First-principles data

crystal	space group	case	functional	remark	result
O vacancy with 2 added F atoms near the amorphous Al2O3/amorphous InGaZnO4 interface	-	in the amorphous InGaZnO4, 0.7 Å away from interface 2	HSE06	one site in one model; a lower structure may be missing; not checked against measurements	binding energy (positive if bound) relative to 2 free F atoms (charge +2 before and after) 7.19 eV; binding energy (positive if bound) relative to 2 free F atoms (Fermi level at the VBM of amorphous InGaZnO4) 7.19 eV; binding energy (positive if bound) relative to 2 free F atoms (Fermi level at mid-gap of amorphous InGaZnO4) 7.19 eV; binding energy (positive if bound) relative to 2 free F atoms (Fermi level at the CBM of amorphous InGaZnO4) 9.72 eV
gas-phase dissociative electron attachment e⁻ + BaMe → Ba + CH3⁻	-	-	PBE0-D3(BJ)//ωB97X-D3(BJ)	not checked against measurements	thermochemical threshold energy at 0 K 2.00 eV
perovskite-type SrTiO3 in which zirconium replaces 1 of the titanium atoms in 4 formula units	-	fully strained epitaxial (001) film on SrRuO3, P1 phase	PBEsol	not checked against measurements; functionals give different space groups; for one orientation of the dopants	strain energy relative to the stress-free cell 3.5 meV per formula unit; mean in-plane stress (positive if tensile) -1.3 GPa; imposed biaxial strain (positive if tensile) -1.20 %
gas-phase reaction TiMe4 + H2S → TiMe3(SH) + CH4	-	-	ωB97M-V//PBE0-D3(BJ)	not checked against measurements	reaction enthalpy at 298 K -130.2 kJ/mol; Gibbs energy of reaction at 298 K and 1 bar -136 kJ/mol; Gibbs energy of reaction at 500 K and 1 bar -139 kJ/mol; Gibbs energy of reaction at 700 K and 1 bar -142 kJ/mol
Al in place of one Ru atom 2.1 Å below the Al/Ru-terminated RuAl(110) surface	-	-	rev-vdW-DF2	-	height of Al above the clean surface's top atoms -1.93 Å; displacement of Al from the lattice site 0.18 Å; distance from Al to the nearest Ru 2.58 Å; distance from Al to the nearest Al 2.69 Å; Bader charge of Al 1.22 e; largest displacement of a host atom 0.36 Å
molybdenum disilicide(210) slab	-	C11b structure, unreconstructed, vicinal to (110)	PBEsol	not checked against measurements	work function 4.64 eV
CoSi	P213	free-standing 0.42 nm diameter [110] nanowire, 8 atoms per repeat, as Co4Si4	r2SCAN	partly reconstructed from the ideal cut; magnetic here, unlike the bulk, perhaps spuriously	largest atomic magnetic moment 1.69 μB; lowest atomic magnetic moment (negative if opposed to the largest) -0.03 μB; net sum of the atomic magnetic moments (per 8-atom cell) 5.93 μB
a shorted capacitor of polar (Pca21) Hf0.5Zr0.5O2 (111) between Ru(0001) electrodes	-	6 cation planes thick, ordered alloy, hcp Ru strained to fit the film, abrupt single-domain model, polarization counted from cubic fluorite, with Al in place of all the outermost cations and 1/2 O removed for each outermost cation at its top interface, at the bottom electrode	LDA on r2SCAN+rVV10 geometries	the same calculation in r2SCAN+rVV10 missed its lab check; includes any change in the interface's bonding	change in the electron barrier on polarization switching (pointing away from the electrode minus toward it) -0.16 eV
isolated Ru atom on defective free-standing ML 1H-WS2 (one V_S, upper S sublayer)	-	-	rev-vdW-DF2 on r2SCAN+rVV10 geometries	not checked against measurements	barrier to pass through the sheet from where it lands (from above) 4.66 eV; barrier to pass through the sheet from where it lands (from below) 2.60 eV
bare Ru(0001) surface	-	O atom (bonded to C, and to Ru of the surface) of intact adsorbed EtCOOH, areal coverage of 0.99 per square nanometer	r2SCAN ΔSCF on r2SCAN+rVV10 geometries	not checked against measurements	core-level O 1s binding-energy shift (relative to O bonded to C in gaseous EtCOOH, after adding the adsorbate-free surface's work function) -0.72 eV; initial-state part of the O 1s shift (relative to O bonded to C in gaseous EtCOOH, after adding the adsorbate-free surface's work function) 2.26 eV; final-state (screening) part of the O 1s shift (relative to O bonded to C in gaseous EtCOOH, after adding the adsorbate-free surface's work function) -2.98 eV
amorphous phase of InGaZnO4 (3 K/ps quench)	-	In atom (neighbours O at 2.04, 2.07, 2.11 and 2.11 Å; nearest metal Zn at 3.16 Å; 3.92 Å from the defect) at an O vacancy (charge +2; the missing O was bonded to 3 Ga; nearest metals Ga at 1.7 Å, Ga at 2.1 Å, Ga at 2.7 Å, Ga at 2.7 Å and In at 3.3 Å)	HSE06 on r2SCAN geometries	such values missed their lab check, which had only other elements; a learned potential made the glass; includes a lasting rearrangement of the glass	quadrupole coupling C_Q of ¹¹⁵In -231 MHz; field-gradient asymmetry η 0.24
bare NiAl(110) surface	-	surface Ni atom (bonded to 6 Al and 4 Ni, and to C of the adsorbate; 0.1 Å below the adsorbate-free surface's top heavy atom) beside intact adsorbed HCOOH, areal coverage of 1.08 per square nanometer	r2SCAN ΔSCF on r2SCAN+rVV10 geometries	its lab check passed, but had no case like this	core-level Ni 2p3/2 binding energy (from the Fermi level, calibrated to one measured line) 853.12 eV; core-level Ni 2p3/2 binding-energy shift (relative to the substrate's own line) 0.25 eV; initial-state part of the Ni 2p3/2 shift (relative to the substrate's own line) 0.30 eV; final-state (screening) part of the Ni 2p3/2 shift (relative to the substrate's own line) -0.05 eV
borophosphosilicate glass with three B and two P to 14 Si (modelled as Si28B6P4O75)	-	reaction Si-O + NH3 → Si-NH2 + H-O of one molecule with one Si-O bond, at one 1.63 Å bond picked for a low transition state, with the attacked Si bonded to 4 O, and the leaving O to 1 P and 1 Si at an angle of 151° to the bond	PBE0-D3(BJ) on r2SCAN+rVV10 geometries	barely checked against measurements; the glass is a bond-switching model; probably about 0.2 eV too low, to judge by coupled cluster on molecules	transition-state energy (relative to the free gas and the empty glass) 0.10 eV; activation barrier (from the molecule's lowest state beside the bond) 0.63 eV
Rh(C2H4)F5(a) → RhF5(a) + C2H4(a) on the rhodium (111) surface	-	-	optB88-vdW//rev-vdW-DF2	this method puts whole depositions too far uphill	reaction energy (each species adsorbed separately) -0.36 eV
amorphous Si2N2O	-	one H2 molecule, at one cell's lowest site, centred 2.7 Å from the nearest atom of the undisturbed glass, closest contact H to N 2.36 Å	rev-vdW-DF2 on r2SCAN+rVV10 geometries	not checked against measurements; a learned potential made the glass	solution energy (from the free gas, negative if bound) -0.05 eV
gaseous HfEt(NMe2)3	-	name: tris(dimethylamido)(ethyl)hafnium	ωB97M-V//ωB97X-D3(BJ)	the ion is at best metastable	Hf 5d share of the extra electron's orbital in the relaxed anion 48 %; Hf 6s share of the extra electron's orbital in the relaxed anion 20 %; C 2p share of the extra electron's orbital in the relaxed anion 4 %; share of the extra electron's orbital in the relaxed anion that lies outside the free atoms' occupied shells 17 %; root-mean-square radius of the extra electron's orbital in the relaxed anion 2.5 Å
pair of bare Ru(0001) and, as its reference, amorphous HfO2 with 6.7 OH/nm²	-	initial uptake of bis(ethylcyclopentadienyl)ruthenium after the inhibitor trimethoxy(propyl)silane (100 Pa; a layer with a one-molecule gap in each cell wherever it stays), precursor pressure of 10 Pa	transition-state theory on optB88-vdW//r2SCAN+rVV10 (no better than guessing on published processes)	r2SCAN+rVV10 missed its lab check on sticking probabilities; first steps on ideal surfaces, not a film's selectivity; one patch of a glass that a learned potential made; this approach missed its lab check on selectivity	log10 of the uptake rate on Ru(0001) over that on HfO2 (150 °C) 30.9
the reaction Mo((CH3)3CN)(NH)* → Mo((CH3)3CN)N* + H* on Mo/N-terminated β-Mo2N(001)	-	-	rev-vdW-DF2	-	N-H distance in the transition state (breaking bond) 1.52 Å; magnitude of the transition state's imaginary frequency (rigid slab) 1322 cm-1; net Bader charge on the adsorbate in the transition state -1.03 e; zero-point correction to the forward barrier -0.16 eV
gas-phase reaction SiCl3 → SiCl2 + Cl	-	-	a collision-limit estimate on PBE0-D3(BJ)	not checked against measurements	log10 of an upper bound on the high-pressure rate constant in s⁻¹ (200 °C) -15.8; log10 of an upper bound on the high-pressure rate constant in s⁻¹ (300 °C) -10.2; log10 of an upper bound on the high-pressure rate constant in s⁻¹ (400 °C) -6.3
clean molybdenum (110) surface	-	ordered monolayer of the thiol C11H22S (R-SH → RS* + ½ H2, R = undec-10-enyl), 4.09 molecules/nm², 2 per cell	rev-vdW-DF2	-	number of gauche bonds in the tails 0 per cell; mean number of bonds to the surface 3.5 per molecule; mean bond length from the molecule's S to the surface's Mo 2.52 Å
Ga dangling bond (two As and one O neighbours) near the interface of Al2O3 on Ga-terminated GaAs(001)	-	0.8 Å into the GaAs from interface 1, the upper cation-terminated (001) face of GaAs against Al2O3, total charge 0, reaction: Ga-H + H′2 → Ga-H′ + HH′	HSE06	one path at one site in one model; a doubtful saddle; no saddle lies above both ends; not checked against measurements	energy of the transition state relative to the neutral passivated site alone and H2 in the gas 1.66 eV
non-crystalline In-Hf-Zn oxide with In, Hf and Zn in a 3:1:2 molar ratio	-	-	HSE06	a learned potential made the glass; not checked against measurements; this method's gaps are too narrow, to judge by measurements on In-Ga-Zn oxides; larger cells give narrower gaps	calculated gap with tail states 2.50 eV
aluminum (111) surface, bare before adsorption, with 29.0 × 10¹⁴ F atoms/cm² adsorbed	-	0.83 nm² surface cell	rev-vdW-DF2//r2SCAN+rVV10	a rebuilt layer, which a real surface needn't reach; r2SCAN+rVV10 missed its lab check on level shifts	work function 4.13 eV; change in work function from the unmodified surface -0.11 eV
third intermediate in the aqueous cleavage of the Sn-O bond of Sn(OH)3-OGa(OH)2(H2O) (a cluster model of an oxide of In, Ga, Zn or Sn, such as IGZO or ITO) by H2O2 (keeping its O-O bond)	-	3 further explicit waters, etchant at 1 mol/L, a path on which the metal first binds the new group; at this point: with the bond whole and a new group other than water on the metal	ωB97M-V/SMD//B3LYP-D4	-	Sn-O Wiberg bond order (bond to the leaving group) 0.11; intrinsic atomic orbital charge on the central Sn 1.95 e; intrinsic atomic orbital charge on the leaving O -0.70 e